Simulation summary

P migration in charge state +1 along the Si⁰–Si²⁺–O path at the Si(001)/SiO2 interface (model A, entry 50, Si–Si bond length 2.35 Å, Si–O–Si bond angle 148°) by PET-MAD (a learned potential) -> formation energy relative to the atom in crystalline Si and a host with the same charge 2.52 eV, migration barrier 1.50 eV
O hopping along Si⁰-Si¹⁺-O at a Si(001)/SiO2 interface, model A (entry 16: Si-Si 2.34 Å, Si-O-Si 139°) with charge +1 by PET-MAD (a learned potential) -> formation energy relative to the atom in crystalline Si and a host with the same charge -0.376 eV, energy change in the hop 4.49 eV
F hopping along O-Si⁴⁺-O in amorphous SiO2, model E (around 37: Si-O-Si 121° and 139°) with charge -1 by HSE06 -> formation energy relative to the atom in crystalline Si and a host with the same charge -4.87 eV, energy change in the hop 0.612 eV
arsenic migration in the -1 charge state along the Si⁰–Si³⁺–O pathway in model A of the interface between (111) silicon and SiO2 (entry 13, with Si–Si distance 2.34 Å and Si–O–Si angle 133°) under an applied strain of -7.8% by HSE06 -> formation energy relative to the atom in crystalline Si and a host with the same charge 1.28 eV, energy change in the hop 3.47 eV
O–Si(IV)–O jump of calcium around site 40 in model A of amorphous SiO2 (net charge +2, ∠Si–O–Si = 128° and 128°) by HSE06 (CP2K, on relaxed structures, mesh: 1) -> formation energy relative to the atom in crystalline Si and a host with the same charge -13.9 eV, energy change in the hop -0.048 eV
one boron atom moving along the Si⁰–Si⁺¹–O pathway (entry 27, with a 2.35 Å Si–Si bond and a 141° Si–O–Si angle) at the model A interface between (001) silicon and SiO2 in a system of charge +1 by r²SCAN (CP2K, on a learned potential's structure) -> formation energy relative to the atom in crystalline Si and a host with the same charge 2.36 eV, migration barrier 1.12 eV
B hopping along Si³⁺-O-C(for Si³⁺) at a Si(110)/SiO2 interface, model E (across 21: Si-O-Si 139°) with charge +1 by PET-MAD (a learned potential) -> formation energy relative to the atom in crystalline Si and a host with the same charge 1.86 eV, energy change in the hop -2.08 eV
O–Si(IV)–O jump of magnesium around site 40 in model A of amorphous SiO2 (net charge +2, ∠Si–O–Si = 128° and 128°) by HSE06 (CP2K, on relaxed structures, mesh: 1) -> formation energy relative to the atom in crystalline Si and a host with the same charge -12.2 eV, energy change in the hop 0.840 eV